First-principles data

When CHCHCHCHCH on the mixed cobalt/silicon-terminated CoSi2 (110) surface is calculated with optB88-vdW//rev-vdW-DF2 (remark: the same calculation in rev-vdW-DF2 missed its lab check), the formation energy with CH4(g) and H2(g) as reference states is 4.91 eV.
When interstitial-type H defect near the boundary of non-crystalline La2O3 on non-crystalline HfO2 (host a-La2O3, depth from interface 1: 0.7 Å, bonded neighbors: 1 O at q = +1, 1 Hf and 2 La at q = -1, Fermi level: VBM of a-La2O3, reservoir: H2 molecules) is calculated with DFT (r2SCAN) (remark: one site in one model; not checked against measurements), the ΔH_f (q = 0) is 2.15 eV.